{"compound": "MoRh2(001) surface", "space_group": "#62", "system": "16.4 Å thin film", "method": "HISS", "remark": "doubtful: it includes the strain energy of another functional's geometry", "specific surface energy [J m⁻²]": 3.07}
{"compound": "SnGe2Si9", "space_group": "Cm", "method": "HSE06", "theoretical largest energy gap near the Fermi level [eV]": 0.843, "theoretical gap between the highest occupied and lowest unoccupied levels [eV]": 0.843}
{"compound": "GaAl2P2Sb(010) surface", "space_group": "#8", "system": "6.0 Å thin film", "method": "optB86b-vdW", "valence band maximum below the vacuum level [eV]": 5.47}
{"compound": "RuCoCu2(110) surface", "space_group": "#123", "system": "5.3 Å thin film", "method": "r²SCAN", "remark": "doubtful: the cell isn't fully relaxed", "magnetic moment [μB/atom]": 0.85}
{"compound": "SnPb7S2Se2Te4", "space_group": "#107", "method": "PET-OMat-S (machine-learned potential)", "remark": "doubtful: the cell and its end members may not have kept one structure", "Pb4SSeTe2–Sn4SSeTe2 mixing energy (P4mm endmembers as reference) [meV atom⁻¹]": -2.387}
{"compound": "LaFeSi3(100) surface", "space_group": "#107", "system": "6.2 Å thin film", "method": "r2SCAN+rVV10", "density of states N(E) averaged over approximately EF ± 0.2 eV [states/eV per atom]": 0.684}
{"compound": "WMo3Cu2Al10", "space_group": "#65", "system": "Ta_Mo (next to 12 Al), 1 out of 6", "method": "HSE06", "density of states N(E) averaged over approximately EF ± 0.4 eV [states/eV per atom]": 0.111}
{"compound": "Y2HfN3(001) surface", "space_group": "#139", "system": "14.1 Å thin film", "method": "rev-vdW-DF2", "remark": "doubtful: it includes the strain energy of another functional's geometry", "specific surface energy [J m⁻²]": 1.19}
{"compound": "Mn2Fe4Ni", "space_group": "#44", "method": "PBEsol", "remark": "doubtful: it relaxed to a cell whose proportions differ from the given one's by over 8%", "density of states N(E) averaged over approximately EF ± 0.4 eV [states/eV per atom]": 1.254, "spin polarization near EF [%]": -0.04, "max. atomic spin moment ms [μ_B]": 1.656}
{"compound": "UPS", "space_group": "P4/nmm", "system": "(100) surface, 11.1 Å film", "method": "PBEsol", "density of states N(E) averaged over approximately EF ± 0.2 eV [states/eV per atom]": 1.766, "spin polarization near EF [%]": 81.16, "max. atomic spin moment ms [μ_B]": 1.821}
{"compound": "In3Ga3PSb5", "space_group": "#25", "method": "TASK", "density of states N(E) averaged over approximately EF ± 0.4 eV [states/eV per atom]": 0.018}
{"compound": "Y5HfP6(010) surface", "space_group": "#12", "system": "11.7 Å thin film", "method": "HSE06", "remark": "doubtful: it includes the strain energy of another functional's geometry", "specific surface energy [J m⁻²]": 1.52}
{"compound": "Ca2Ni2Ga3", "space_group": "C2/m", "system": "(100) surface, 8.9 Å film", "method": "SG4", "density of states N(E) averaged over approximately EF ± 0.2 eV [states/eV per atom]": 0.666}
{"compound": "Mg3Au2Ge4", "space_group": "#12", "method": "PBEsol", "mean bond length at the Ge site for 4-fold coordination [Å]": 2.616}
{"compound": "Pt2CuAl2", "space_group": "P4/mbm", "system": "Fe substituting for Pt, 1 in 12", "method": "LDA", "density of states N(E) averaged over approximately EF ± 0.4 eV [states/eV per atom]": 0.285}
{"compound": "phosphorus", "system": "Te_P in a sheet, 1 out of 48", "method": "EV93", "remark": "doubtful", "work function φ [eV]": 4.04}
{"compound": "ZrPtSe2Te2", "space_group": "#156", "system": "neutral V_Zr (next to 3 Se and 3 Te), supercell of 36 atoms", "method": "N12", "density of states N(E) averaged over approximately EF ± 0.4 eV [states/eV per atom]": 0.353}
{"compound": "Cr3FeCo4", "space_group": "Fmm2", "method": "PET-OMat-S (machine-learned potential)", "isotropic aggregate VS [km s⁻¹]": 3.772, "elastic-constant Debye temperature TD [K]": 567.5}
{"compound": "Nb5BGe3", "space_group": "#193", "system": "neutral V_Nb (17-fold site), 36 atoms per supercell, pure elements as reference", "method": "MACE-MPA-0 (machine-learned potential)", "formation enthalpy [eV]": 2.75}
{"compound": "w-boron nitride", "space_group": "#186", "system": "Fe_B, 1 out of 36", "method": "r²SCAN", "M_tot per cell [μ_B]": 5, "max. atomic spin moment ms [μ_B]": 3.483}
{"compound": "Ta4FeZn", "space_group": "P4/mcc", "method": "PBEsol", "density of states N(E) averaged over approximately EF ± 0.4 eV [states/eV per atom]": 1.062}
{"compound": "La2RhSn4(110) surface", "space_group": "#38", "system": "8.1 Å thin film", "method": "HSE12s", "work function φ [eV]": 3.57}
{"compound": "Ti2Ge", "space_group": "#139", "method": "PET-OMat-S (machine-learned potential)", "mean atomic volume [Å³ per atom]": 16.3}
{"compound": "Ca2PtAs2", "space_group": "C2/m", "system": "(001) surface, 9.6 Å film", "method": "LDA", "remark": "doubtful: it includes the strain energy of another functional's geometry", "specific surface energy [J m⁻²]": 0.75}